{"compound": "Ba2BiCaO6", "space_group": "#148", "method": "r2SCAN", "nearest neighbours (Bi–O) [Å]": 2.09, "nearest neighbours (Ca–O) [Å]": 2.28, "nearest neighbours (Ba–O) [Å]": 2.76}